{"formula": "orthorhombic CsDyCdS₃", "sg": "Cmcm", "xc": "r2SCAN+rVV10", "shear modulus [GPa]": 21, "Young's modulus [GPa]": 51}
{"formula": "monoclinic RbYP₄O₁₂", "sg": "P2₁/c", "xc": "DFT-r2SCAN", "flatness of the equilibrium shape": 1.65, "share of the equilibrium shape on its main form of face [%]": 40, "mean surface energy of the equilibrium shape [J/m²]": 0.57, "formation energy of a 5 nm particle [eV per atom]": -2.602}
{"formula": "monoclinic Pr₂Co₂Al", "sg": "C2/c", "xc": "DFT-r2SCAN", "bulk modulus [GPa]": 66}
{"formula": "orthorhombic YPd₅In", "sg": "Cmmm", "case": "(010) facet", "xc": "DFT-r2SCAN", "work function [eV]": 4.35}